Computed values

Q: What does DFT-r2SCAN give for a free-standing 2D crystal of CdBi₂Te₄?
A: The ionization potential is 5.46 eV.